At the r²SCAN level, a Mo_Zr center (site 3 of 3) in C3N2Zr5 in C2/m (1 out of 15) shows a density of states within about 0.4 eV of the Fermi level of 0.243 states/eV per atom.

At the HSE level, a neutral Mg vacancy (next to 4 Au, 6 Mg and 4 Zn) in Mg3Au2Zn in P4/mmm (24-atom cell) shows a density of states within about 0.4 eV of the Fermi level of 0.244 states/eV per atom.

According to r2SCAN+rVV10, Sc4Nb6Ge5As in P1 (middle pair) has a density of states within about 0.4 eV of the Fermi level of 0.498 states/eV per atom and an interaction energy of the pair (negative for attraction) of -0.023 eV.

At the r²SCAN level, As substituting for Bi in BaAgBi in P-6m2 (12.5% As) shows a density of states within about 0.4 eV of the Fermi level of 0.151 states/eV per atom.

According to GGA-PBEsol, TaNiAl6 in C2 has a density of states within about 0.4 eV of the Fermi level of 0.343 states/eV per atom.

According to optPBE-vdW, Cs substituting for Ba in cubic perovskite BaNbO3 in Pm-3m (1 in 8) has a density of states within about 0.4 eV of the Fermi level of 0.275 states/eV per atom.

According to r²SCAN, a Co_Rh center in Al8Rh2Ti in Immm (1 out of 6) has a density of states within about 0.4 eV of the Fermi level of 0.351 states/eV per atom.

According to GGA-PBEsol, a La_i⁰ center in La2ScTe6Y3 in P-1 (periodic cell with 36 atoms) has a density of states within about 0.4 eV of the Fermi level of 0.699 states/eV per atom.

According to rMS-RPBEl, a neutral V vacancy in VMoC in P3m1 (27-atom cell) has a density of states within about 0.4 eV of the Fermi level of 0.557 states/eV per atom.

According to optB86b-vdW, CHf4N6Ti3 in R3m has a density of states within about 0.4 eV of the Fermi level of 0.348 states/eV per atom.

According to GFN1-xTB (tight binding), a N_As⁰ center in AsB3NP in Cm (periodic cell with 24 atoms) has a density of states within about 0.4 eV of the Fermi level of 0.162 states/eV per atom.

At the HSE level, a Se_S center in rock-salt SY (25% Se-doped) shows a density of states within about 0.4 eV of the Fermi level of 0.360 states/eV per atom.

At the r2SCAN+rVV10 level, Ti4Cu2O in Fd-3m shows a density of states within about 0.4 eV of the Fermi level of 0.627 states/eV per atom, a spin polarisation near the Fermi level of -20.98 % and a largest spin moment on one atom of 0.408 μB.

At the r²SCAN level, 1T-PtSe2 in P-3m1 shows a density of states within about 0.4 eV of the Fermi level of 0.221 states/eV per atom.

According to HSE, N3Ta2W in P3 has a density of states within about 0.4 eV of the Fermi level of 0.304 states/eV per atom.

According to DFT-LDA, C4HfNbTa2 in Pmm2 has a density of states within about 0.4 eV of the Fermi level of 0.317 states/eV per atom.

According to GGA-PBEsol, a Va_Si⁰ center (next to 5 Ni, 2 Ru and 6 Si) in Ni3RuSi4 in R3 (periodic cell with 32 atoms) has a density of states within about 0.4 eV of the Fermi level of 0.303 states/eV per atom.

According to r2SCAN+rVV10, a Ti_Ni⁰ center in AlNi2Ti in P63/mmc (periodic cell with 32 atoms) has a density of states within about 0.4 eV of the Fermi level of 0.633 states/eV per atom.

According to HSE, a Ta_Co center in Co3Si in P63/mmc (1 out of 18) has a density of states within about 0.4 eV of the Fermi level of 0.447 states/eV per atom.

According to BEEF-vdW, a Va_Sc⁰ center (14-fold site) in Ag2PdSc3 in P4/mmm (periodic cell with 24 atoms) has a density of states within about 0.4 eV of the Fermi level of 0.979 states/eV per atom.

At the HSE level, a H_i⁰ center in CuO6SrTe in P312 (periodic cell with 27 atoms) shows a density of states within about 0.4 eV of the Fermi level of 0.002 states/eV per atom, a net spin moment of the cell of 4 μB and a largest spin moment on one atom of 1.103 μB.

At the WC level, Sr2Rh4AgSn3 in P-4m2 shows a density of states within about 0.4 eV of the Fermi level of 0.478 states/eV per atom.

According to r²SCAN, As3Au4Ba2PSr2 in C2 has a density of states within about 0.4 eV of the Fermi level of 0.187 states/eV per atom and an energy of mixing from BaSrAu2P2 and BaSrAu2As2 in the I-4m2 structure of 1.283 meV/atom.

According to OFR2, GeNb2Ta3 in Cmmm has a density of states within about 0.4 eV of the Fermi level of 0.765 states/eV per atom.